Calculated properties

formula; symmetry; system; functional; remark; ionization potential (IP) [eV]
iron difluoride (FeF2); -; (001) film, film thickness ~10 Å; LDA; not the ground state; 5.3
Na3Ca2BiO6; Fddd; (001) surface, 14.9 Å film; LAK; -; 4.5